First-principles data

MnCl2 [I-42d] by r2SCAN => maximum local moment m_max 4.24 μB, saturation magnetic polarisation Js 0.00 T, energy gain of the FM state over the most stable alternative spin configuration -79 meV per magnetic atom
Cd3Ni2F12 [R3] by r²SCAN+U => calculated Eg^dir 1.38 eV